DFT results

Crystal  Space group  Functional  Remark  Result  experiment
trigonal BaCd₂P₂  P-3m1, no. 164  r2SCAN+rVV10  -  density 5.56 g cm⁻³; E_compound − E_competing phases -85 meV per atom; cohesive energy of the solid 3.15 eV atom⁻¹  -
rhombohedral PaTaC₂  R-3m, no. 166  PBEsol  -  logarithmic average phonon frequency ω_log 28.3 meV; λ × mean-squared phonon energy 487 meV²  -
trigonal La₂NSeF  P3m1, no. 156  r²SCAN  -  magnetic moment 0.0 μB per atom  -
tetragonal NaAlBr₄  I4₁/a, no. 88  r2SCAN+rVV10  -  frequency of the lowest-lying optical mode 34 1/cm; frequency of the highest optical mode at the Γ point (LO–TO splitting included) 427 1/cm; frequency ω for in-phase motion of sodium and its periodic copies 108 1/cm  -
Li2GeS3  Cmc21  r²SCAN  -  density 2.48 g cm⁻³; E_compound − E_competing phases -20 meV per atom; cohesive energy of the solid 3.68 eV atom⁻¹  -
rhombohedral CsIBr₂  R-3m, no. 166  r2SCAN+rVV10  -  density 4.54 g cm⁻³; E_compound − E_competing phases -45 meV per atom; cohesive energy of the solid 2.43 eV atom⁻¹  CsIBr2 (phase not stated): density = 4.25 g/cm³ (orthorhombic)
orthorhombic K₂S₃  Cmc2₁, no. 36  r²SCAN  -  high-frequency dielectric constant ε_∞ (r2SCAN) 3.87  -
Hg2Nb2O7  I41md  HSE06  -  theoretical min. direct gap 2.78 eV; theoretical band gap with SOC 2.03 eV  Hg2Nb2O7 (Fd-3m): band gap = 1.8 eV
cubic PdGe  Pm-3m, no. 221  PBEsol  -  density 9.79 g cm⁻³; electronic density of states at the Fermi level N(E_F) 0.44 per eV per atom  -
tetragonal LiZrIn₂  P4/mmm, no. 123  PBEsol  -  logarithmic average phonon frequency ω_log 13.2 meV; London penetration depth λ_L in the clean limit 49 nm; intrinsic coherence length ξ_0 826 nm; λ × mean-squared phonon energy 132 meV²  -
monoclinic LuCO₃(OH)  C2/m, no. 12  r2SCAN+D4  -  volume 14 Å³ per atom  -
K2LaYO4  C2/m  r²SCAN  without LO-TO splitting  maximum zone-center phonon frequency (no LO-TO splitting) 476 1/cm  -